First-principles data

According to ωB97M-V//r²SCAN+rVV10, the reaction O-H* + O-BCl2* → (O)2BCl* + HCl (later ligand exchange; following O-H* + BCl3 → O-BCl2* + HCl; the grafted B is bonded to one O and one OH of the surface) on amorphous InGaZnO4 surface with an OH density of 6.9 nm⁻² (1.16 nm² cell) (remark: not checked against measurements; one patch of a glass that a learned potential made) has a product desorption energy of 0.42 eV. According to B2GP-PLYP-D3(BJ)//ωB97X-D3(BJ), gaseous Ti(NHMe)4 (name: tetrakis(methylamido)titanium) (remark: not checked against measurements) has an ionisation energy (vertical) of 7.94 eV, an IE_ad of 7.13 eV, an adiabatic EA of -0.01 eV and a first VDE of the corresponding monoanion of 0.45 eV. According to HSE06 on r²SCAN geometries, an O atom (bonded to 2 In and 2 Zn; 3.16 Å from the defect) at an O vacancy (charge 0; the missing O was bonded to 2 In, 1 Ga and 1 Zn; nearest metals Zn at 1.8 Å, In at 1.8 Å, Ga at 2.3 Å, In at 2.6 Å and Zn at 3.3 Å) in amorphous phase of In-Ga-Zn-O with 1:3:6 cation stoichiometry (remark: such values missed their lab check; a learned potential made the glass; it may ionize in a larger cell) has a ¹⁷O quadrupole coupling constant (C_Q) of -1.27 MHz. At the ωB97M(2)//PBE0-D3(BJ) level, the gas-phase reaction V(SiMe3)Cl3 → VCl3 + SiMe3 (remark: not checked against measurements) shows a bond dissociation energy at 298 K (as an enthalpy) of 184.1 kJ mol⁻¹. At the vdW-DF2 level, SiMe3F adsorbed on bare Mo(110) (coverage 0.89 per nm², intact) (remark: at best metastable, as a reacted form is lower in r2SCAN+rVV10) shows a shortest adsorbate–surface F–Mo distance of 2.48 Å. According to RPBE on rescaled PBEsol geometries, a self-supporting film (orientation (110), thickness 0.8 nm) of cubic CoAl (cobalt aluminide) (Pm-3m) (4 atomic layers, with 8.9 F atoms/nm² adsorbed in an ordered layer on the top face, 300 K, current along [1-10]) (remark: not checked against measurements) has a ballistic Landauer conductance per unit width at μ − E_F = -0.2 eV of 5.59 G₀/nm, a ballistic Landauer conductance per unit width at μ − E_F = -0.1 eV of 5.11 G₀/nm, a ballistic Landauer conductance per unit width at μ − E_F = +0.1 eV of 3.53 G₀/nm and a ballistic Landauer conductance per unit width at μ − E_F = +0.2 eV of 2.96 G₀/nm. According to ωB97M-V/SMD//B3LYP-D4, the aqueous cleavage of the Sn-O bond of Sn(OH)3-OZn(OH)(H2O)2 (a cluster model of an oxide of In, Ga, Zn or Sn, such as IGZO or ITO) by H2O2 (keeping its O-O bond) (3 further explicit waters, etchant at 1 mol/L, a path on which the metal first binds the new group) (remark: this method missed its lab check; another path, with a much lower barrier, may be taken instead; the metal has fewer neighbors than in many solids, so may react far more easily than its film; the metal may hold too few waters; ωB97M-V's barriers on metals are below measured ones; forms with a further bridge, which can be much lower, were left out) has a gas-phase ΔE_el part of the activation Gibbs energy at 25 °C of 22.2 kJ mol⁻¹, a continuum solvation correction ΔΔG_solv to the free-energy barrier at 25 °C of 47.9 kJ mol⁻¹, a ΔZPE‡ at 25 °C of -9.6 kJ mol⁻¹, a thermal enthalpy contribution to the Gibbs free energy of activation at 25 °C of -2.3 kJ mol⁻¹ and an activation entropy term −TΔS‡ at 25 °C of 3.5 kJ mol⁻¹. At the r²SCAN+rVV10 level, COS adsorbed on the clean α-Al2O3(0001) surface (coverage 0.73 per nm², intact) shows a net QTAIM charge of the adsorbate of -0.31 e and a vacuum level shift ΔE_vac due to adsorption of 0.23 eV. According to TASK on r²SCAN+rVV10 geometries, a shorted capacitor of tetragonal (P4mm) PbTiO3 (001) between Ag(001) electrodes (17 cation planes thick, ending in TiO2, fcc Ag strained to fit the film, abrupt single-domain model) (remark: the same calculation in HSE06 missed its lab check; the electrode is strained by up to 5.0%; carriers spilled into the film in r2SCAN+rVV10, so barriers and fields reflect a pinned band edge, not the interface) has an electron barrier height for polarization directed away from the interface of 0.81 eV, an E_C − E_F at the interface that the polarisation points towards of -0.52 eV, a p-type Schottky barrier with polarisation pointing away from the interface of 1.64 eV and a p-type Schottky barrier with polarisation pointing towards the interface of 2.97 eV. At the r²SCAN with semicore states level, an O atom (bonded to 2 In, 1 Ga and 1 Zn at 2.00 to 2.13 Å) in amorphous phase of In-Ga-Zn-O with 4:1:1 cation stoichiometry (defect-free, quenched sample 4) (remark: such values missed their lab check; a learned potential made the glass) shows a ¹⁷O quadrupole coupling constant (C_Q) of -1.76 MHz. At the HISS level, interstitial Ni in 4H-SiC (P63mc) (net spin 2 μB at charge +2 and 1 μB at charge +1, in a metastable form at charge +1) shows a ΔQ (+2/+1) of 2.03 amu^½ Å and a largest atom displacement on changing charge state, +2/+1 of 0.23 Å. At the PBEsol + Boltzmann transport level, tetragonal Mo3B2 (P4/mbm) (remark: the same calculation in r2SCAN missed its lab check) shows a ρ_a(295 K), phonon-limited of 17.5 micro-ohm cm, an electrical resistivity due to phonon scattering at 295 K, current along c of 28.3 micro-ohm cm and a direction-averaged phonon-limited resistivity at 295 K of 20.1 micro-ohm cm. At the ωB97M-V//ωB97X-D3(BJ) level, the gas-phase dissociation MoOFCl⁺ → MoOCl⁺ + F (remark: not checked against measurements) shows a 0 K dissociation energy of 4.42 eV. At the CCSD(T)//ωB97X-D3(BJ) level, the gas-phase dissociative electron attachment e⁻ + InMePh → InPh⁻ + CH3 (remark: not checked against measurements) shows a 0 K thermochemical limit for the reaction of 0.60 eV. According to HSE06 on r²SCAN geometries, an O atom (bonded to 3 In and 1 Zn; 2.86 Å from the defect) at an O vacancy holding two H (charge +2; as one H on metal and a hydroxyl; the missing O was bonded to 3 In and 1 Zn; nearest metals In at 1.9 Å, In at 2.3 Å, Zn at 2.6 Å, In at 2.8 Å and In at 3.4 Å) in amorphous phase of In-Ga-Zn-O with 10:1:1 cation stoichiometry (remark: such values missed their lab check; a learned potential made the glass; the sign means little, as η is near 1) has a ¹⁷O quadrupole coupling constant (C_Q) of -4.17 MHz. At the harmonic transition-state theory on r²SCAN+rVV10//rev-vdW-DF2 level, the reaction CH3C(O)O* + O* → CH2C(O)O* + OH* on the Ru(0001) surface (remark: the same calculation in rev-vdW-DF2 missed its lab check on barriers; the barrier may be too low, as DFT didn't follow the whole path) shows a log₁₀(k_1/s⁻¹), forward step, per site with θ = 1 for each adsorbed reactant, T = 200 °C of -8.4, a log₁₀(k_1/s⁻¹), forward step, per site with θ = 1 for each adsorbed reactant, T = 300 °C of -4.7, a log₁₀(k_1/s⁻¹), forward step, per site with θ = 1 for each adsorbed reactant, T = 400 °C of -2.1 and a log10 of the site-normalized backward rate constant in s⁻¹ at unit coverages, 300 °C of 2.2. At the HSE06 + a hydrogenic model with r²SCAN's band mass level, interstitial B in tetragonal BaTiO3 (P4mm) (remark: the perfect host is probably unstable at 0 K; a lower state may be missing; the host's gap is unsure; this method missed its lab check) shows a triple donor level (2+/3+) above E_v of 3.37 eV, a triple donor level (2+/3+) below E_c of 0.00 eV, a double donor level (+/2+) above E_v of 3.37 eV, a double donor level (+/2+) below E_c of 0.00 eV, a donor level (0/+) above E_v of 3.37 eV and a donor level (0/+) below E_c of 0.00 eV. At the transition-state theory on r²SCAN+rVV10 level, the reaction Al-O + H2O → Al-OH + H-O of one molecule with one Al-O bond in HfAl2O5 with an amorphous structure (at one 1.75 Å bond picked as typical, with the attacked Al bonded to 4 O, and the leaving O to 1 Al and 2 Hf at angles of 96° and 126° to the bond) (remark: not checked against measurements; a learned potential made the glass; other bonds change too; may be several orders of magnitude too high; the search is unsure in glasses with a metal; the attacked bond doesn't fully break; includes a lasting rearrangement of the glass; no tunnelling or back reaction) shows a reaction rate per bond at 25 °C in equilibrium with a gas reservoir at 1 bar (log10 of the value in s⁻¹) of -17.4. At the r²SCAN+rVV10 level, single Ni atom on a pristine 2D GaSe sheet, one monolayer thick and freestanding (where it lands, in a periodic sheet of 64 atoms) shows a HOMO energy relative to the vacuum level on the atom's side of -5.68 eV and a LUMO energy relative to the vacuum level on the atom's side of -3.68 eV. At the r²SCAN+rVV10 level, AlCl3* on m-ZrO2(001) fluorinated with 7.5 bridging F per nm² (coverage 0.93 per nm², intact) shows a shortest adsorbate–surface Cl–Zr distance of 2.78 Å, a shortest adsorbate–surface Al–O distance of 1.77 Å and a largest change in Al-Cl bond length on adsorption of 0.152 Å. According to rev-vdW-DF2//r²SCAN+rVV10, the reaction O-H* + O-InMe2* → (O)2InMe* + CH4 (later ligand exchange; following O-H* + InMe3 → O-InMe2* + CH4; the grafted In is bonded to one O and one OH of the surface) on hydroxylated bixbyite In2O3(111), with 3.4 bridging OH per nm² (1.78 nm² cell) (remark: not checked against measurements) has a net reaction energy to the desorbed, separated products of 0.70 eV, a ΔE_rxn (separated products, best site found) of 0.42 eV, a reaction energy with products still adsorbed of 0.54 eV and a product desorption energy of 0.15 eV. According to PBEsol at r²SCAN's lattice, the (C_Si + P_Si) complex in beta-silicon nitride (charge -3, C1 symmetry, local vibrational mode: the 2nd highest of 5 found about its light atoms, in a phonon gap) (remark: its lab check passed, but had no case like this; the defect has a further local mode, which wasn't calculated; further local modes may be missing) has a harmonic frequency of 807 cm-1. According to transition-state theory on r²SCAN+rVV10, the reaction OH* + tBuCOOH → O2CtBu* + H2O (tBuCOOH = pivalic acid) on amorphous SiO2 surface with an OH density of 4.1 nm⁻² (1.45 nm² cell, gas at 10 Pa) (remark: this method missed its lab check on sticking probabilities; one patch of a glass that a learned potential made; the saddle covers only part of the step; the slab has a lower form) has an activation energy for reaction out of the adsorbed state from the Arrhenius equation at 250 °C of 1.19 eV, a log10 of the pre-exponential factor for the reaction from the adsorbed state in s⁻¹ at 250 °C of 12.5, a log10 of the rate constant from the adsorbed state in s⁻¹ at 250 °C of 1.0, a log10 of the reverse rate constant in s⁻¹ at 250 °C of 7.7 and a log10 of the reaction probability per surface collision at 250 °C of -5.9. According to harmonic transition-state theory on r²SCAN+rVV10//rev-vdW-DF2, the reaction OH* → H* + O* on Si-terminated C49-TiSi2(021) (axes a < c < b) (remark: the same calculation in rev-vdW-DF2 missed its lab check on barriers) has a log10 k_fwd (s⁻¹) at 200 °C of 3.7, a log10 k_fwd (s⁻¹) at 300 °C of 5.3, a log10 k_fwd (s⁻¹) at 400 °C of 6.4 and a log10 of the site-normalized backward rate constant in s⁻¹ at unit coverages, 300 °C of 1.7.